{"formula": "Si vacancy near the interface of a SiO₂ layer on 4H-SiC(11̄00)", "case": "2.8 Å into the 4H-SiC from interface 1, at a site bonded to 4 C", "xc": "HSE06", "remark": "one site in one model; shallow levels aren't counted; the defect moves or rebonds away from this site", "stable charge state in the p-type limit (E_F at the top of the 4H-SiC valence band) [e]": 2, "most stable charge state when E_F lies at the CBM of 4H-SiC [e]": -3}